[r2SCAN ΔSCF on r2SCAN+rVV10 geometries] bare monoclinic HfO2(001), surface Hf atom (bonded to 6 O; 0.9 Å below the adsorbate-free surface's top heavy atom) beside reacted HCl (split into Cl (on Hf) and H (on O)), coverage 0.95 per nm² (remark: its lab check passed, but had no case like this; the surface is metastable, as it has a lower form; its calibration, in a metal, may not carry over; other products may be lower; less sure for a transition metal in a compound): Hf 4f7/2 binding energy (referenced to the vacuum level of the adsorbate-free surface, calibrated to one measured line) = 22.15 eV